{"formula": "Sr2Rh2Ni", "sg": "Immm", "xc": "LDA", "density of states within about 0.2 eV of the Fermi level [states/eV per atom]": 1.019}
{"formula": "C54 titanium digermanide", "sg": "Fddd", "case": "ε_[010] = -1.5%, uniaxial", "xc": "PBEsol", "density of states within about 0.2 eV of the Fermi level [states/eV per atom]": 0.359, "energy relative to the unstrained cell [meV/atom]": 3.264, "uniaxial stress, positive in tension [GPa]": -4.123}
{"formula": "Au3In2", "sg": "P-3m1", "case": "+1.6% biaxial strain in the (10-10) plane", "xc": "PBEsol", "density of states within about 0.2 eV of the Fermi level [states/eV per atom]": 0.278, "energy relative to the unstrained cell [meV/atom]": 0.783, "mean in-plane stress, positive in tension [GPa]": 0.705}
{"formula": "PtAg2Sn4", "sg": "C2/m", "xc": "r2SCAN", "density of states within about 0.2 eV of the Fermi level [states/eV per atom]": 0.294}
{"formula": "Pd2AgSn", "sg": "P4/mmm", "case": "in the unit cell of Pd2CuSn", "xc": "HSE06", "density of states within about 0.2 eV of the Fermi level [states/eV per atom]": 0.377, "mean Fermi velocity [10⁵ m/s]": 7.265, "shear modulus (Hill average) [GPa]": 58.29, "Young's modulus (Hill average) [GPa]": 160.0, "elastic constant C11 [GPa]": 260.1, "elastic constant C12 [GPa]": 172.7}
{"formula": "Sc5HfLi4", "sg": "P4/mmm", "case": "in the unit cell of Sc5HfCu4", "xc": "vdW-DF-cx", "density of states within about 0.2 eV of the Fermi level [states/eV per atom]": 1.313}
{"formula": "ScAsS2", "sg": "C2/c", "xc": "r2SCAN", "density of states within about 0.2 eV of the Fermi level [states/eV per atom]": 0.201}
{"formula": "digadolinium carbide", "sg": "R-3m", "case": "ε_[0001] = -3%, uniaxial", "xc": "PBEsol+U", "density of states within about 0.2 eV of the Fermi level [states/eV per atom]": 0.554, "mean Fermi velocity [10⁵ m/s]": 3.216, "spin polarisation near the Fermi level [%]": -12.42, "largest spin moment on one atom [μB]": 7.071}